Simulation summary

According to PET-OMat-S (machine-learned potential), Al$_2$Pt$_4$MnCr (space group #99) has a C44 of 88.89 GPa, a Poisson's ratio ν$_H$ in the Hill approximation of 0.320, a polycrystalline longitudinal sound velocity of 4.567 km s⁻¹, a polycrystalline transverse sound velocity of 2.348 km s⁻¹ and a Debye temperature (elastic) of 319.9 K.
According to PET-OMat-S (machine-learned potential), body-centered cubic W (-1.5% strain applied along the [111] axis) has a strain energy of 4.245 meV/atom and a uniaxial stress (tension positive) of -5.782 GPa.
According to DFT-LDA, SmNiO3 (space group Pm-3m) (started as P4/mmm) has a DOS within ~0.2 eV of E$_F$ of 1.823 states/eV per atom, a spin polarization near E$_F$ of 89.48 % and a max. atomic spin moment m$_s$ of 5.155 Bohr magnetons.
According to WC, AlGaInScS$_6$ (space group #146) (remark: doubtful: it includes the strain energy of another functional's geometry) has an E$_{form}$ of -1.01 eV per atom.
At the HSE06 hybrid DFT level, CsKMoOF5 (space group Imm2) (+1% biaxial strain in the (010) plane) shows a theoretical bandgap energy of 3.39 eV.
At the rSCAN level, tetragonal SiS$_2$ (space group #122) (under an applied pressure of 3 GPa) shows an effective mass of electrons of 0.44 m_0.
At the DFT (PBEsol) level, InU (space group #123) shows a DOS within ~0.2 eV of E$_F$ of 1.810 states/eV per atom, a mean magnitude of the group velocity on the Fermi surface of 2.461 10⁵ m/s, a spin polarization near E$_F$ of 35.13 %, a polycrystalline shear modulus in the Voigt-Reuss-Hill approximation of 59.22 GPa, an E$_{Hill}$ of 145.2 GPa and a C11 of 155.4 GPa.
According to r2SCAN meta-GGA, ordered Cu$_2$Si$_{0.25}$Ge$_{0.75}$S$_3$ (space group #1) has an E$_{form}$ of -0.41 eV per atom.
At the r2SCAN meta-GGA level, Cd$_3$BN$_3$ (space group #123) shows a DOS within ~0.2 eV of E$_F$ of 0.079 states/eV per atom, a polycrystalline shear modulus in the Voigt-Reuss-Hill approximation of 34.76 GPa, an E$_{Hill}$ of 94.97 GPa, a C11 of 208.9 GPa, a C12 of 88.99 GPa and a C13 of 72.05 GPa.
According to HSE06+D3(BJ), C$_{10}$H$_8$I$_2$N$_2$Pt (space group #15) (under an applied pressure of 6 GPa) (remark: doubtful) has an effective mass of electrons of 2.32 m_0.
At the DFT (PBEsol) level, Cu$_2$Fe$_5$Cr (space group #139) (remark: doubtful) shows a DOS within ~0.2 eV of E$_F$ of 0.930 states/eV per atom, a spin polarization near E$_F$ of -38.83 %, a polycrystalline shear modulus in the Voigt-Reuss-Hill approximation of 102.0 GPa, an E$_{Hill}$ of 261.9 GPa, a C11 of 281.2 GPa and a C12 of 179.1 GPa.
According to r²SCAN+D3(BJ)-ATM, C6H4Br2O2S (space group Pc) (-2% biaxial strain in the (001) plane) has a theoretical bandgap energy of 3.18 eV.